Computed values

1. HCl(ads) → Cl(ads) + H(ads) on Rh(111) with 4.0 Cl atoms per nm² preadsorbed, supercell area of 1.01 nm²: rev-vdW-DF2 (remark: this method missed its lab check on clean surfaces' barriers; an adsorbed state may be short-lived; the saddle is mainly another motion than the bond's breaking) forward barrier Ea,fwd, referenced to the adsorbed reactant 0.02 eV
2. rutile TiO2, (001) film at -2% biaxial strain, space group P42/mnm, the ideal rutile cell's axes a ≤ b, single domain at 0 K and fixed strain: DFT (PBEsol) (remark: the same calculation in r2SCAN+rVV10 missed its lab check; undoped rutile TiO2 comes out much too soft) average static permittivity ⟨εs⟩ 300, static k value in the film thickness direction 457, static εr (E ∥ a) 221, static κ along the b axis 221, static relative permittivity along the c axis 457
3. Cu (space group Fm-3m), substitutional Ru-P pair (both on Cu sites), 108-site cell, d_pair = 4.43 Å, site-to-site distance 4.37 Å, 2 host neighbors in common: PBEsol on rescaled r2SCAN geometries (remark: the same calculation in r2SCAN missed its lab check on indium's pairs in Cu and Ag) binding energy Eb (positive values indicate an attractive interaction) 0.060 eV
4. fully strained Si0.5Ge0.5(001)-(2×1) on the Si lattice, H-covered, in-plane strain −2.0%, reaction H* + H* → H2(g) (recombinative desorption) at neighbouring atoms of two dimers in one row (Ge-H and Ge-H), 2.36 nm² supercell: RPBE//r2SCAN+rVV10 (remark: r2SCAN+rVV10 missed its lab check on barriers; no saddle was found; one random arrangement of the alloy) forward activation energy 1.42 eV
5. 4H-SiC, Zr_Si center, substitutional site 2a, coordination number 4 with C ligands, mean bond length at the site 1.88 Å: r2SCAN meta-GGA QTAIM charge of the Zr atom with the defect in the 0 charge state 2.05 e
6. Si-H bond oxidation by HO2⁻ in water (Si cluster model Si(SiH3)2F-H), 3 additional explicit water molecules, 1 M etchant, stepwise oxidation: DLPNO-CCSD(T)/CBS//B3LYP-D4 plus ωB97M-V/SMD solvation (remark: this method missed its lab check; the change with temperature is unreliable) log10(k_Eyring/s⁻¹) per bond at 80 °C with 1 mol/L etchant 6.4
7. Si28B24N54C8H10 model of amorphous SiBCN with 8 at.% hydrogen, reaction B-C + H2 → B-H + H-C of one molecule with one B-C bond, at one 1.57 Å bond picked as typical, with the attacked B bonded to 2 N and 1 C, and the leaving C to 2 B and 2 Si at angles of 108°, 113° and 114° to the bond, before the molecule comes: r2SCAN+rVV10 (remark: the glass is a bond-switching model) QTAIM charge of the attacked B center 2.14 e, Bader effective charge of the departing C atom -2.72 e
8. amorphous In-Ga-Zn oxide (In:Ga:Zn = 1:3:2), O atom (bonded to 1 Ga and 2 Zn at 1.81 to 1.99 Å), defect-free, quenched sample 3: LAK on r2SCAN geometries (remark: such values missed their lab check; a learned potential made the glass) ¹⁷O quadrupole coupling C_Q (eQV_zz/h) 5.98 MHz
9. gas-phase dissociation GeH3Et → GeH3 + C2H5: B2GP-PLYP-D3(BJ)//ωB97X-D3(BJ) (remark: not checked against measurements) bond dissociation energy at 0 K 3.15 eV
10. OH-terminated amorphous HfO2 (6.7 OH nm⁻²), reaction [C5H7O2]* + HfCp2Me2 → Me* + [C5H7O2]Hf(C5H5)2Me* (HfCp2Me2 = bis(cyclopentadienyl)dimethylhafnium) at a full inhibitor layer of acetylacetone (enol) (bound by Hacac + OH* → C5H7O2* + H2O; 3.3 per nm²), less one molecule per cell,, supercell area 1.19 nm², p_gas = 10 Pa: transition-state theory on rev-vdW-DF2//r2SCAN+rVV10 (remark: not checked against measurements; a product has no bond to the surface, and might desorb; an unconfirmed saddle; one patch of a glass that a learned potential made; the product can fall back, so it assumes a further step that takes 1 s; with estimated vibrations) log10(net TOF / s⁻¹) at 150 °C, without competing reactions -17.6, log10(net TOF / s⁻¹) at 250 °C, without competing reactions -17.3, log10(net TOF / s⁻¹) at 350 °C, without competing reactions -17.0
11. aqueous [VF6]³⁻ ion, octahedrally coordinated, triplet spin state: B3LYP-D4/C-PCM with no outer waters interatomic distance between bonded vanadium and fluorine atoms 1.974 Å
12. Pca2₁ ZrO2 with 6.25% La on cation sites, compensated by vacancies on 1.56% of O sites, mechanically free, single Zr30La2O63 SQS, monodomain, long axis as 1, polarization as 3, sign of P taken from the fluorite reference: r2SCAN meta-GGA (remark: not checked against measurements) piezoelectric strain constant d33 -2.0 pm/V, piezoelectric strain constant d31 -4.1 pm/V, piezoelectric strain constant d32 -3.3 pm/V, piezoelectric strain constant d15 -5.3 pm/V, piezoelectric strain constant d24 8.4 pm/V, d33,f of a substrate-clamped film along the c axis -4.28 pm/V